compound, functional, log10 of the specific contact resistivity in Ω·cm²
"a-Ti0.50Si0.50/Si contact sample #6 with Si-site As in the film (site #10, neighbors 4 × Ti, 4 × Si)", "a tunnelling model on r2SCAN (VASP, relaxed)", -9.29
"Sb-doped a-Ti0.50(Si,Ge)0.50/Si0.5Ge0.5 contact (sample 9, dopant on Ge site 4 in plane 4, with 1 Ge and 3 Si neighbors)", "a tunnelling model on r2SCAN (VASP, relaxed, spin orbit: False)", -9.51